DFT results

| crystal | space group | case | theory | remark | result | measured |
|---|---|---|---|---|---|---|
| rhombohedral AlCu | R-3m | (10-10) slab, 7.1 Å thin film | PBE+rVV10L | doubtful: it includes the strain energy of another functional's geometry | surface energy γ 1.18 J m-2 | - |
| rhombohedral CrF3 | R-3c | (10-10) slab, 7.1 Å thin film | DFT-HSE06 | - | calculated band gap 3.24 eV | - |
| orthorhombic ordered GaAs0.8Sb0.2 | Imm2 | - | PET-OMat-S (machine-learned potential) | - | lowest optical phonon frequency at Γ (imaginary shown as negative) 54.01 cm⁻¹ | - |
| Pt4Se5STe2 | - | sheet | PET-MAD-S 1.6+D3(BJ) (machine-learned potential) | - | ΔHf -0.37 eV/atom | - |
| ScGe2SbS5 | P3m1 | sheet, 2 layers | rVV10 | doubtful | WF 6.68 eV | - |
| Mg3Cd | Pm-3m | (111) surface, 10.0 Å film | DFT (LDA) | - | WF 4.08 eV | - |
| trigonal SnWS2TeSe | P3m1 | neutral Te antisite on the Sn site (Te_Sn), cell size N_atoms = 24 | rVV10 | - | electronic DOS in a window of about ±0.4 eV centered on the Fermi energy 0.197 states/eV per atom | - |
| trigonal ordered Zr0.25Ti0.75Re2 | P3m1 | - | DFT-r2SCAN | - | ΔHf -0.29 eV/atom | - |
| tetragonal NbP | I41md | As dopant on a P site (As_P), -2% biaxial strain in the (001) plane, 1/18 doping | DFT-PBEsol | doubtful: it includes the strain energy of another functional's geometry | substitutional energy 0.94 eV | - |
| tetragonal PtPdSi | I-4m2 | (100) slab, 10.1 Å thin film | DFT-r2SCAN | doubtful: it includes the strain energy of another functional's geometry | surface energy γ 1.35 J m-2 | - |
| rhombohedral ordered Sr0.5Ca0.5Br2 | R-3m | - | MACE-MPA-0 (machine-learned potential) | - | elastic modulus C44 19.61 GPa; max. Γ phonon freq. (computed cell) 142.8 cm⁻¹ | - |
| trigonal WMoSe2Te2 | P3m1 | - | DFT (LDA) | - | calculated widest gap in the density of states around EF 0.482 eV; calculated energy of the lowest unoccupied state relative to the highest occupied state 0.482 eV | - |
| rhombohedral VMoC2 | R-3m | - | vdW-DF-cx | - | electronic DOS in a window of about ±0.2 eV centered on the Fermi energy 0.544 states/eV per atom; average Fermi velocity 5.268 10⁵ m/s | - |
| monoclinic SnGeSi6O16 | C2 | neutral O vacancy defect (Vac_O) (site 2 of 8), 24-atom cell, chemical potentials of the pure elements | DFT-r2SCAN | - | formation energy 5.37 eV | - |
| CaSb2 | - | (010) film, about 9 Å thick | DFT (LDA) | - | WF 3.96 eV | - |
| beta-SiC | - | Ga dopant on a Si site (Ga_Si), substituted fraction x = 1/27 | DFT-HSE06 | - | calculated widest gap in the density of states around EF 2.034 eV; calculated energy of the lowest unoccupied state relative to the highest occupied state 0.000 eV | undoped SiC (β (cubic, diamond-type), F-43m): band gap 2.2 eV |
| orthorhombic IrPtGe2 | Pmn21 | - | DFT-PBE | doubtful: it includes the strain energy of another functional's geometry | ΔHf -0.35 eV/atom | - |
| monoclinic ordered Sn0.25Ge0.375Si0.375 | Pm | neutral Ge antisite on the Si site (Ge_Si) (next to 1 Ge and 3 Sn), 32-atom cell, chemical potentials of the pure elements | DFT-r2SCAN | - | formation energy -0.10 eV | - |
| monoclinic In2Sb2SeTe5 | Cm | - | DFT-PBE | - | ΔHf -0.20 eV/atom | - |
| tetragonal CoNiSi4 | P4/mmm | neutral Co antisite on the Ni site (Co_Ni), cell size N_atoms = 24 | DFT-PBEsol | - | average outward breathing displacement of the defect's nearest neighbours -0.026 Å; maximum displacement of a host atom from its unrelaxed position 0.026 Å | - |
| AgAl | P-6m2 | (11-20) surface, 10.2 Å film | PET-MAD-S 1.6 (machine-learned potential) | - | surface energy γ 1.05 J m-2 | - |
| rhombohedral KNbO3 | - | - | DFT-PBE | - | unit-cell parameter a 5.735 Å; lattice constant c 7.060 Å | - |
| monoclinic ordered TiSi0.5Ge0.5 | Pm | neutral Si vacancy defect (Vac_Si) (site 4 of 4), 32-atom cell, chemical potentials of the pure elements | MACE-MPA-0 (machine-learned potential) | doubtful | formation energy 1.80 eV | - |
| AgCuGa2O4 | P-6m2 | neutral Ga vacancy, 32-atom cell | DFT-PBEsol | - | average outward breathing displacement of the defect's nearest neighbours 0.131 Å; maximum displacement of a host atom from its unrelaxed position 0.166 Å | - |